Crystal & Space group & Case & Method & Largest spin moment on one atom [μB] \\
\hline
C30H16N9 & P-1 & at 2 GPa & LDA & 0.000 \\